| Formula | Space group | Functional | Result |
|---|---|---|---|
| ScNi5P2 | Immm | r2SCAN meta-GGA | bulk modulus 187 GPa |
| wurtzite CdSe | P63mc | r2SCAN+rVV10 | net magnetic moment 0.00 μB/atom |